Simulation summary

compound & symmetry & system & functional & remark & result \\
\hline
clean m-HfO$_{2}$(001) & - & F atom (in ClF; bonded to Cl) of reacted ClF3 (split into ClF (on O) and 2 × F (on Hf)), surface concentration Γ = 0.95 nm⁻² & PBEsol ΔSCF on r²SCAN+rVV10 geometries & its lab check passed, but had no case like this; the surface is metastable, as it has a lower form; other products may be lower; less sure, as electrons probably drifted into a level that the hole pulls down & F 1s core ionization energy (relative to the vacuum level of the surface with no adsorbate, calibrated using one experimental peak) 689.93 eV \\
cubic Sc2O3 & Ia-3 & interstitial Ti & DFT-HSE06 & a lower state may be missing; this method missed its lab check & most positive stable charge 4 e; lowest stable charge state -1 e \\